Calculated properties

W thermal ALD process WCl₅/NH₃/H₂ on W(110), doses: 10 Pa for 2 s then 100 Pa for 10 s then 100 Pa for 10 s, with 5 s purges; a mean-field microkinetic model on optB88-vdW//rev-vdW-DF2 (worse than guessing on published processes) (remark: this model missed its lab check; depends on steps whose barriers are unknown; saturation is unsure, as dense layers rebuild the surface; no growth of W; that may be false, as this functional puts deposition too far uphill); net W deposition per ALD cycle at 100 °C 0.00 atoms/nm²; net W deposition per ALD cycle at 200 °C 0.00 atoms/nm²; net W deposition per ALD cycle at 300 °C 0.00 atoms/nm²